{"compound": "O vacancy near the o-Hf0.5Zr0.5O2(100)/a-Al2O3 interface", "system": "3.9 Å into the amorphous Al2O3 from interface 2, at a site bonded to 3 Al, Fermi level at the VBM of orthorhombic Hf0.5Zr0.5O2, against O2 molecules", "method": "HISS", "remark": "one site in one model; not checked against measurements", "E^f (q = +1) [eV]": 2.73}
{"compound": "Ru(CH3C(O)CHC(CH2)O)(acac) adsorbed on Al/Ru-terminated RuAl(110)", "system": "acac: acetylacetonate", "method": "RPBE//rev-vdW-DF2", "remark": "the same calculation in rev-vdW-DF2 missed its lab check", "formation energy referenced to solid Ru and gas-phase CH4, H2O and H2 [eV]": 14.10}
{"compound": "ZrF2 on the Si-terminated ZrSi2(021) surface (axes c < a < b)", "method": "rev-vdW-DF2", "remark": "this method missed its lab check", "formation energy (reference species: Zr(s), HF(g), H2(g)) [eV]": -4.51}
{"compound": "COOH adsorbed on Ir(111) precovered with 3.9 CO per nm²", "system": "1.03 nm² cell", "method": "optB88-vdW//rev-vdW-DF2", "remark": "the same calculation in rev-vdW-DF2 missed its lab check on clean surfaces", "formation energy relative to H2O(g), CH4(g) and H2(g) [eV]": 1.15, "E_ads − E_ads(clean surface), positive if weaker [eV]": 0.17}
{"compound": "near-interfacial nitrogen vacancy in the SiO2/GaN(1-100) system", "system": "1.8 Å into the GaN from interface 2, at a site bonded to 4 Ga, Fermi level at the VBM of GaN, against N2 molecules", "method": "HISS", "remark": "one site in one model; the defect moves or rebonds away from this site; a charge may be bound only by the small cell; not checked against measurements", "E^f (q = +3) [eV]": -3.73}
{"compound": "Co on Si's site near the interface of pseudomorphic Si0.75Ge0.25 on Si(001)", "system": "2.1 Å into the Si0.75Ge0.25 from interface 1, at a site bonded to 4 Si, Fermi level at the VBM of Si0.75Ge0.25, against hcp Co and Si", "method": "HISS", "remark": "one site in one model; a hybrid's energy for a metal is a doubtful reference; not checked against measurements", "E^f (q = 0) [eV]": 2.25, "E^f (q = -1) [eV]": 2.66, "E^f (q = -2) [eV]": 3.46}
{"compound": "near-interfacial O_i defect in an a-La2O3/a-SiO2 stack", "system": "interface 1, 5.3 Å into a-La2O3, bonds to 3 La + 1 O (q = +2) and to 4 La (q = -2), Fermi energy at the top of the a-La2O3 valence band, relative to O2 molecules", "method": "DFT-r2SCAN", "remark": "one site in one model; includes a wider rearrangement of the stack; not checked against measurements", "E^f (q = -1) [eV]": 0.81}
{"compound": "atomic N adsorbed on Al/Cu-terminated θ-CuAl2(101)", "method": "RPBE//rev-vdW-DF2", "remark": "the same calculation in rev-vdW-DF2 missed its lab check; the surface itself rearranges", "E_f (vs. NH3(g), H2(g)) [eV]": 0.14}
{"compound": "V_O defect in the interface region of SiO2 on Ge(001)", "system": "4.0 Å into the amorphous SiO2 from interface 2, at a site bonded to 2 Si, Fermi level at the VBM of Ge, against O2 molecules", "method": "HISS", "remark": "one site in one model; not checked against measurements", "E^f (q = 0) [eV]": 5.69}
{"compound": "substitutional F at the O site in a-InGaZnO with In:Ga:Zn = 2:2:1", "system": "n-type limit (E_F at the CBM), ½F2 and ½O2 reservoirs, O site with pre-defect bonds to In of 2.10, 2.11, 2.16 and 2.65 Å", "method": "DD-PBE0", "remark": "a learned potential made the glass; not checked against measurements; one site in one model", "defect formation energy E^f[X^q] for q = +1 [eV]": -0.51}
{"compound": "SiH3SiH2SiH2 on Si-terminated NiSi2(111) with 5.2 preadsorbed CH2CHCH2 per nm²", "system": "cell cross-section 1.15 nm^2", "method": "optB88-vdW//rev-vdW-DF2", "remark": "the same calculation in rev-vdW-DF2 missed its lab check on clean surfaces; the surface itself rearranges; the layer has a lower arrangement that the search missed; the search may have missed a lower arrangement of the layer", "E_f (vs. SiH4(g), H2(g)) [eV]": 0.12}
{"compound": "interstitial C near the interface of nitrided SiO2 on 4H-SiC(11-20)", "system": "5.3 Å into the amorphous SiO2 from interface 2, bonded to 1 O + 1 Si at charge +2, bonded to 1 O + 2 Si at charge -1, Fermi level at the VBM of 4H-SiC, against graphite", "method": "DFT-r2SCAN", "remark": "one site in one model; includes a wider rearrangement of the stack; not checked against measurements", "E^f (q = +2) [eV]": 4.81, "E^f (q = +1) [eV]": 4.47, "E^f (q = 0) [eV]": 4.34, "E^f (q = -1) [eV]": 7.22}
{"compound": "interstitial C near the interface of Al2O3 on 4H-SiC(0001)", "system": "4.0 Å into the amorphous Al2O3 from interface 2, the C face, (000-1), of 4H-SiC against Al2O3, bonded to 1 Al + 2 O at charge +2, bonded to 5 Al at charge -4, Fermi level at the VBM of 4H-SiC, against graphite", "method": "DFT-HSE06", "remark": "one site in one model; includes a wider rearrangement of the stack; not converged with the cell's size; not checked against measurements", "E^f (q = -2) [eV]": 8.14}
{"compound": "near-interfacial O vacancy in the HfO2/GaAs(001) heterostructure (Ga-terminated substrate)", "system": "2.3 Å into the amorphous HfO2 from interface 2, the lower cation-terminated (001) face of GaAs against HfO2, at a site bonded to 3 Hf, Fermi level at the VBM of GaAs, against O2 molecules", "method": "HISS", "remark": "one site in one model; the defect moves or rebonds away from this site; not converged with the cell's size; a lower structure may be missing; not checked against measurements", "E^f (q = +2) [eV]": 1.91}
{"compound": "CH3CNCH2(ads) on the mixed Ni–Si termination of NiSi(010) (unit cell edges b < a < c)", "method": "optB88-vdW//rev-vdW-DF2", "remark": "the same calculation in rev-vdW-DF2 missed its lab check", "formation energy relative to CH4(g), NH3(g) and H2(g) [eV]": 2.29}
{"compound": "NH2 adsorbed on the (100) facet of NiAl with Al as the terminating layer", "method": "rev-vdW-DF2", "remark": "this method missed its lab check", "E_f (vs. NH3(g), H2(g)) [eV]": -1.77}